Computed values

Within PBEsol ΔSCF on HSE06 geometries, a Zn atom (bonded to 1 H at 1.90 Å and 3 O at 1.91 to 1.99 Å; bonded to the added H; 1.1 Å into the amorphous InGaZnO4 from the interface) at an O vacancy with added H (charge +1; 0.4 Å into the amorphous SiO2 from the interface) in a stack of amorphous InGaZnO$_4$ capped with amorphous SiO$_2$ (remark: atoms' shifts narrowly missed their lab check; one small model of the interface) is found to have a Zn 2p binding energy shift with respect to the same atom without the defect of 0.66 eV, an initial-state Zn 2p binding energy shift relative to the same atom in the defect-free structure of 0.77 eV and a screening part of the defect-induced Zn 2p core-level shift (same atom, with vs. without the defect) of -0.11 eV.
Within transition-state theory on optB88-vdW//r²SCAN+rVV10, the reaction Hf(NMe2)4 → Hf(NMe2)3* + NMe2* (Hf(NMe2)4 = tetrakis(dimethylamido)hafnium) at a full inhibitor layer of hexanethiol (bound by HexSH → C6H13S* + ½ H2; 6.1 per nm²), less one molecule per cell, on clean W(110) (supercell area 1.48 nm², p$_{gas}$ = 10 Pa) (remark: not checked against measurements; from a constrained structure, not a true saddle; the reference layer relaxed to a lower form; with estimated vibrations) is found to have a log10 of the forward rate constant from the adsorbed state (s⁻¹) at 250 °C of -63.4.
Within ωB97M-V//ωB97X-D3(BJ), the gas-phase dissociation CuCp(PMe3)⁺ → CuCp + PMe3⁺ (remark: not checked against measurements) is found to have a ΔE$_{diss}$(0 K) of 3.10 eV.
CsCl-type LuHg (space group Pm-3m) (r2SCAN structure) was studied in r²SCAN + Boltzmann transport with a constant mean free path (remark: not checked against measurements), where its three-axis average of the transverse orbital MR at a field-mean free path product of 100 T nm equals 1.1 %, its three-axis average of the transverse orbital MR at a field-mean free path product of 1000 T nm equals 24 %, its orbital Δρ$_∥$/ρ$_0$ averaged over three axes at Bℓ = 100 T·nm equals 0.18 % and its orbital Δρ$_∥$/ρ$_0$ averaged over three axes at Bℓ = 1000 T·nm equals 3.7 %.
the Si vacancy on Ni/Si-terminated fluorite NiSi2(110) (without surface reconstruction) was studied in PBEsol (remark: the same calculation in r2SCAN missed its lab check on pure metals' adatoms; this ideal face wouldn't be stable in equilibrium), where its hopping barrier along [-110] equals 1.07 eV and its migration barrier across [-110] equals 1.23 eV.
A Zr-on-Hf substitution (Zr$_\text{Hf}$) in baddeleyite-type hafnium oxide (charge -1, spin 1/2, about C1 symmetry, nucleus: Hf with 7 O at 2.07 to 2.25 Å, 3.32 Å from the atom with the most spin) was studied in HSE06, where its spin density integrated over the atom's Voronoi cell equals 0.082 electrons, its PAW-sphere p spin population of the atom equals 0.001 electrons and its d-projected spin magnetization within the atom's PAW sphere equals 0.068 electrons.
A Cl atom (in AlCl2H5HfN3; bonded to Al) of the adsorbed product of the step Hf-N-H* + AlCl3 → Hf-N-AlCl2* + HCl (earlier: HfCl4 binds at N-H and loses Cl as HCl, then NH3 replaces the grafted group's Cl with NH2, releasing HCl (three times)) on β-Si3N4(0001) with 6.0 NH2 and 6.0 NH per nm² (coverage 0.67 per nm²) was studied in r²SCAN ΔSCF on r²SCAN+rVV10 geometries (remark: not checked against measurements; the product may have lower forms), where its Cl 2p3/2 binding energy shift relative to Cl bonded to Al in gas-phase AlCl$_3$ equals -3.85 eV, its initial-state contribution to the chlorine 2p3/2 chemical shift from chlorine bonded to aluminum in AlCl$_3$ vapour equals -2.91 eV and its Cl 2p3/2 final-state shift (screening part only) vs. Al-bonded Cl in AlCl$_3$(g) equals -0.94 eV.
Within r2SCAN, Al substituting for Cd at the (111) coherent twin boundary in cadmium telluride (space group F-43m, cubic) (rotation-type twin, total supercell charge +1) is found to have a Q$_{Bader}$(Al), site nearest the fault plane of 2.00 e, a nearest-neighbour distance of Al at the site closest to the fault plane of 2.668 Å, a Q$_{Bader}$(Al), far from the fault of 2.00 e and an Al nearest-neighbour distance far from the fault plane of 2.661 Å.
formation of TiF* and HF* from TiF$_2$* and H* on Al-terminated γ-TiAl(110) was studied in rev-vdW-DF2 (remark: the saddle is only one stage's, and another may be higher; DFT didn't follow the whole path), where its stretched Ti-F bond length in the TS geometry (bond breaking) equals 2.95 Å, its F–H distance in the transition state, forming bond equals 0.95 Å, its imaginary frequency of the transition state (magnitude, rigid slab) equals 49 cm⁻¹, its net adsorbate charge at the transition state from Bader analysis equals 0.40 e and its ZPE correction to E$_a$,fwd equals 0.03 eV.
Within r2SCAN, C2/m β-Ga$_2$O$_3$ with 4.17% Ce-for-Ga substitution (1.6×10²¹ dopants per cm³) (periodically repeated neutral dopants, site with 6 O neighbors and point symmetry m, r2SCAN lattice constants of the pristine host, no SOC) (remark: not checked against measurements; dopant states pin the Fermi level, so the carrier count is an estimate) is found to have a rigid-band Fermi level above the CBM of the pristine host at the same electron density of 0.566 eV and a g(E$_F$) of the undoped host in the rigid-band model at equal electron concentration of 9.7e+20 per eV per cm³.
Ge(C$_4$H$_4$O$_6$)(OH)$_2$(H$_2$O)(aq) + H$_2$O = Ge(C$_4$H$_4$O$_6$)(OH)$_3$(H$_2$O)⁻ + H⁺ (ligand, in any protonation state: L-tartrate) was studied in LC-ωPBE-D3(BJ)/SMD//B3LYP-D4 with no outer waters and a literature proton hydration energy (remark: the same calculation in ωB97M-V/SMD missed its lab check; the method's mean absolute error on like measurements is 4.1 log units), where its acid dissociation exponent at 25 °C equals 4.4.
the surface reaction CHC(ads) + O(ads) → C2(ads) + OH(ads) on Mo(111) was studied in rev-vdW-DF2 (remark: this method missed its lab check), where its activation energy relative to the separately adsorbed reactants equals 0.93 eV.
Within CCSD(T)//ωB97X-D3(BJ), gaseous ReOCl2 (name: dichlorooxorhenium) (remark: not checked against measurements) is found to have an IP_vert of 9.12 eV, an EA_v of 1.85 eV, an AEA of 2.02 eV and a vertical photodetachment energy of the anion of 2.10 eV.
Zr$_5$AlPb$_3$ (space group P6$_3$/mcm, hexagonal) (r2SCAN-relaxed structure) was studied in HSE06, where its resistivity–mean free path product for transport along a, constant-λ approximation equals 39.0 ×10⁻¹⁶ Ω m², its resistivity–mean free path product for transport along c, constant-λ approximation equals 13.3 ×10⁻¹⁶ Ω m² and its ρλ product (constant mean free path, from the direction-averaged conductivity) equals 23.7 ×10⁻¹⁶ Ω m².
O at the coincidence-site interface formed by Ru(0001) and WC-structure TaN(0001) with Ta termination (solute coverage 1 atom per 1.01 nm², 16:13 coincidence cell, 13.9° rotation, TaN strained 2.2% and 2.2%) was studied in PBEsol (remark: the same calculation in r2SCAN missed its lab check; an idealized interface, with no sites tried inside the TaN; the conductor would break within itself first), where its Δ(2γ_int) per solute atom in the Rice-Wang model, solute on the Ru fracture surface (negative = embrittling) equals -0.67 eV.
Within HSE06-D3(BJ)//r²SCAN+rVV10, the reaction C4H11O3Si* + H* → C4H10 + H2O3Si* at a full inhibitor layer of butyltrihydroxysilane (bound by Si(nBu)(OH)3 → SiC4H11O3* + H*; 2.8 per nm²) on methylated amorphous SiO$_2$ as a model for SiOCH, with 2.8 Si–CH$_3$ nm⁻² and 1.4 OH nm⁻² (surface cell area 1.45 nm²) (remark: r2SCAN+rVV10 missed its lab check on layers' densities and losses; one patch of a glass that a learned potential made; the slab may have a lower form) is found to have an energy barrier to reaction of 2.68 eV, a ΔE$_{rxn}$ to the adsorbed products of -0.84 eV, a reaction energy including product desorption of -0.39 eV and an energy cost of desorbing the volatile by-product of 0.45 eV.